Simulation summary

r2SCAN predicts that a vacancy of O next to interstitial H in ZrSiO4 [I41/amd] (charge -2, C1 symmetry) has a smallest bond length r(H–Zr) at the defect centre (96-site cell, one-point Brillouin-zone sampling) of 1.876 Å and a total magnetic moment (spin contribution) of 1 Bohr magnetons.